{"formula": "surface-hydroxylated (0001) α-Al2O3 (areal density of bridging OH = 15.3 nm⁻²)", "case": "Ru atom (in a molecule with no bond to the surface; bonded to 10 C) of intact adsorbed (2,4-dimethylpentadienyl)(ethylcyclopentadienyl)ruthenium, coverage 0.73 per nm²", "xc": "r²SCAN ΔSCF on r²SCAN+rVV10 geometries", "remark": "not checked against measurements; less sure for a transition metal in a compound", "core-level Ru 3d5/2 binding-energy shift (relative to Ru bonded to 10 C in gaseous Ru(EtCp)(dmpd)) [eV]": -0.81, "initial-state part of the Ru 3d5/2 shift (relative to Ru bonded to 10 C in gaseous Ru(EtCp)(dmpd)) [eV]": -0.15, "final-state (screening) part of the Ru 3d5/2 shift (relative to Ru bonded to 10 C in gaseous Ru(EtCp)(dmpd)) [eV]": -0.66}
{"formula": "pristine molybdenum (110) substrate", "case": "Ru atom (bonded to 7 C, and to 3 Mo of the surface) of intact adsorbed (2,4-dimethylpentadienyl)(ethylcyclopentadienyl)ruthenium, coverage 0.89 per nm²", "xc": "PBEsol ΔSCF on r²SCAN+rVV10 geometries", "remark": "not checked against measurements; partly dissociated, with a bond stretched by over 18%; less sure for a transition metal in a compound", "core-level Ru 3d5/2 binding-energy shift (relative to Ru bonded to 10 C in gaseous Ru(EtCp)(dmpd), after adding the adsorbate-free surface's work function) [eV]": -0.91}